Calculated properties

We ran AM05 on InB$_{4}$AsSb$_{4}$ [R3m, no. 160] and found that its near-Fermi-level density of states (DOS, window half-width ≈ 0.2 eV) is 0.226 states/eV per atom.